Compound; System; Method; Remark; out-of-plane d33,f of a substrate-clamped film [pm/V]
wurtzite AlN with Zn on 8.33% of the cation sites and Ti on 8.33% of the cation sites; (0001) film at +2% biaxial strain, one quasi-random Al40Zn4Ti4N48 cell, single domain; r2SCAN+rVV10; this method missed its lab check; 8.19
ZnO (wurtzite), Mg content 33.3% of cation sites; (0001) film at -1% biaxial strain, one quasi-random Zn32Mg16O48 cell, single domain; r2SCAN+rVV10; this method missed its lab check; 5.84
polar orthorhombic (Pca21) Hf0.5Zr0.5O2 with Ba on 3.12% of the cation sites and compensating vacancies on 1.56% of the O sites; (111) film at 0% biaxial strain, one quasi-random Zr16Hf15BaO63 cell, single domain, axis 1 the long one and 3 along the polarization as counted from fluorite; r2SCAN+rVV10; not checked against measurements; -2.66
polar Pca2₁ orthorhombic HfO₂; (011) film at +3% biaxial strain, single domain, axis 1 the long one and 3 along the polarization as counted from fluorite; DFT (r2SCAN); not checked against measurements; -3.80